Simulation summary

tetragonal Rh4PdAl5 in P4/mmm, (110) surface, 6.3 Å film | rev-vdW-DF2 | electron work function 4.95 eV
orthorhombic ordered Hf0.5Zr1.5N in Amm2, (010) surface, 11.4 Å film | DFT (LDA) | electron work function 2.83 eV
monoclinic Zr6C3N2 in C2/m, (110) surface, 14.1 Å film | DFT-r2SCAN | electron work function 2.87 eV
tetragonal V4W3Cr in P4/mmm, (110) surface, 4.3 Å film | DFT-PBEsol | electron work function 4.78 eV